First-principles data

We ran r2SCAN on NbPd12Ga3 (P4/mmm) and found that its spectral reflectance R(λ) at 450 nm is 59 %, its spectral reflectance R(λ) at 550 nm is 64 %, its spectral reflectance R(λ) at 633 nm is 65 % and its spectral reflectance R(λ) at 650 nm is 65 %.

We ran r2SCAN+U on Sr3CaMn2Ti2O12 (Cmm2) and found that its Bader partial charge averaged over Sr sites is 1.62 e, its Bader partial charge averaged over Ca sites is 1.64 e, its Bader partial charge averaged over Mn sites is 2.03 e, its Bader partial charge averaged over Ti sites is 2.37 e and its Bader partial charge averaged over O sites is -1.28 e.